Calculated properties

MnIr₈ in I4/mmm, tetragonal by DFT-PBEsol (remark: without LO-TO splitting) => highest Γ-point phonon frequency 224 cm⁻¹
ScTiB₄ in Immm, orthorhombic by SevenNet-l3i5 (machine-learned potential) => ΔEf -1.0 eV/atom
Ti₄Cr in I4/m, tetragonal by DFT-r2SCAN (remark: without LO-TO splitting) => highest Γ-point phonon frequency 275 cm⁻¹
K₂CoF₂Br₂ in C2/m, monoclinic by DFT-HSE06 (remark: doubtful: two programs disagree under PBEsol) => theoretical band gap 4.7 eV